DFT results

Crystal; Symmetry; Functional; Atomic volume [A^3/atom]
C25H28O4; P1; r²SCAN+rVV10; 8
Hf₂ZrGeO₈; I4̄2m; r²SCAN; 11
NbV3Mo6; P-1; r²SCAN; 15
Pt₅CuSi; P4/mmm; r²SCAN; 15
TaIrPd; Cmcm; r²SCAN; 16
SrPt₂ZnAl; I4̄m2; r²SCAN; 20
CaLa₃Pd₈; R3m; r²SCAN; 20
ZrNb₂Sn; Cmcm; r²SCAN; 21
KCdSbTe₃; P2₁/m; r²SCAN+rVV10; 35
Cs2CdGeCl6; Fm-3m; r²SCAN+rVV10; 29
EuAt₂·2H₂O; C2/c; r²SCAN; 18
EuMgAg₅; I4̄m2; r²SCAN; 20
AgPbPuSe₃; P2₁/m; r²SCAN+rVV10; 27
Ti₅ZnAl₃; P6₃/mcm; r²SCAN; 16
NiPt(BO₃)₂; R3̄; r²SCAN+U; 9
MnOF; R3̄m; r²SCAN+U; 10